Computed values

We ran DFT-HSE06 on Ag2SiTe4Zn [I-4] and found that its calculated Eg (direct) is 1.56 eV. When stannite CdCu2GeSe4(110) surface (slab: large) is calculated with DFT-r2SCAN, the r2SCAN-calculated hydrogen adsorption energy ΔE_H is 0.207 eV. When Ga3NO3 [R-3m] is calculated with DFT-r2SCAN, the density ρ is 6.28 g/cc, the energy relative to competing phases is 49 meV atom⁻¹ and the cohesion energy is 4.75 eV atom⁻¹. We ran DFT-r2SCAN on Fe12Tc(13-41) surface [R-3] and found that its surface formation energy is 2.56 J/m². We ran DFT-r2SCAN on the (201) surface of Th4Si3S [Cmmm] and found that its r2SCAN molecular adsorption energy of NH3 is -1.05 eV. When CsCl-type ITl [Pm-3m] is calculated with DFT-HSE06, the calculated VBM–CBM gap is 2.21 eV. In experiments on ITl (Cmcm), the band gap is 2.8 eV. When AgCs2Pd2 [R-3m] is calculated with r²SCAN+rVV10 (remark: the magnetic order is undecided), the maximum local moment m_max is 0.01 μB, the saturation magnetisation μ_0M_s is 0.01 T and the absolute value of the spin polarization at EF is 18 %. When Cd3In2Se6 [R3] is calculated with r²SCAN+rVV10, the calculated VBM–CBM gap is 1.20 eV. When AgCdCuS4Si [I-4] is calculated with r²SCAN+rVV10, the density ρ is 4.50 g/cc, the energy relative to competing phases is 10 meV atom⁻¹ and the cohesion energy is 3.81 eV atom⁻¹. We ran DFT-r2SCAN on a neutral O vacancy in ZnGaAlO4 [Imma] and found that its change in net magnetic moment per vacancy is 0.00 μB. We ran r²SCAN+U on FeO4P [Pbca] and found that its enthalpy of formation is -2.17 eV atom⁻¹. Measurements on FeO4P (heterosite, Pnma) find a formation enthalpy of -299.6 kcal/mol. When KBa2Pt [P-3m1] is calculated with r²SCAN+rVV10, the calculated VBM–CBM gap is 0.00 eV.